DFT results

## Ni2IrO5 (P21/c)
r2SCAN+U results
remark: the magnetic order is undecided
net spin moment: 0.20 μB per atom

## (111)-oriented ZnGa₂S₄ surface (Fd3̄m, #227)
r²SCAN results
VBM depth below vacuum: 5.98 eV

## Ni9Ge (Cmmm)
r²SCAN results
shear modulus of elasticity: 95 GPa
Young's modulus: 247 GPa

## chalcopyrite Ga₂SbAs
r2SCAN+rVV10 results
bulk modulus: 64 GPa

## Cd₃MnFe₇GaS₁₆ (C2, #5)
HSE results
calculated bandgap: 2.03 eV

## Lu₂RuO₅ (P6₃/mmc, #194)
r²SCAN results
largest site-resolved magnetic moment: 1.80 Bohr magnetons
μ_0M_s: 0.00 T
FM stabilisation energy against the most favourable competing order: -126 meV per magnetic atom

## Ag₅Au₃Si₂ (Pmma, #51)
r²SCAN results
crystallographic density D_x: 10.97 g cm⁻³
E_compound − E_competing phases: 26 meV per atom
cohesive energy E_c: 3.42 eV atom⁻¹
density of states at the Fermi level: 0.22 per eV per atom

## Sb₂Po₂Se (R3̄m, #166)
r2SCAN+rVV10 results
volume: 32.2 Å³ per atom

## Tb₁₃Cr₃Ge₂Te₁₂ (P4mm, #99)
r²SCAN results
remark: 4f moments left out; the magnetic order is undecided
largest site-resolved magnetic moment: 3.85 Bohr magnetons
μ_0M_s: 0.06 T
Fermi-level spin polarization magnitude: 10 %

## LiAl(CO3)2·10H2O (P-1)
r2SCAN+rVV10 results
net spin moment: 0.00 μB per atom

## Mn₂HgCd (P4/mmm, #123)
r²SCAN results
largest site-resolved magnetic moment: 4.18 Bohr magnetons
μ_0M_s: 0.00 T
Fermi-level spin polarization magnitude: 0.00 %
FM stabilisation energy against the most favourable competing order: -58.4 meV per magnetic atom

## MnNi₂Bi (Pmmn, #59)
r2SCAN+rVV10 results
volume: 17.2 Å³ per atom

## NaLiCuOF₂ (P1, #1)
r²SCAN results
largest site-resolved magnetic moment: 0.63 Bohr magnetons

## NaV3O8 (P21/m)
HSE results
calculated bandgap: 3.02 eV

## Sc₂Ta₂N (P4/nmm, #129)
r²SCAN results
volume: 16.7 Å³ per atom

## ZnNi4O5 (C2/m)
r2SCAN+U results
bulk modulus: 209 GPa

## Ag₂MgGeTe₄ (I4̄2m, #121)
r2SCAN+rVV10 results
bulk modulus: 45 GPa

## Hf2Si (Fddd), (012) surface
r²SCAN results
work function: 3.80 eV

## Ru2SO6 (P212121)
r2SCAN+rVV10 results
net spin moment: 0.00 μB per atom

## CoCrF7 (C2/m)
HSE06+D3 results
calculated lowest direct bandgap: 3.02 eV
crystallographic density D_x: 3.58 g cm⁻³
E_compound − E_competing phases: 34 meV per atom

## Ni₂MnSe₃ (Pmmn, #59), double counting: fixed, kelvin: 600
PBEsol+DMFT at 600 K with a fixed double counting, paramagnetic results
E_g (DMFT, paramagnetic): 0.0 eV
DMFT persistent local moment: 3.20 Bohr magnetons
DMFT instantaneous local magnetic moment: 3.51 Bohr magnetons

## Y4FeTaO10 (Pm)
r2SCAN+U results
net spin moment: 0.00 μB per atom

## Mg₃MnNi₄ (Im3̄m, #229)
r²SCAN results
volume: 13.3 Å³ per atom

## (001)-oriented Ba₂Sb surface (I4/mmm, #139)
r2SCAN+rVV10 results
work function: 1.64 eV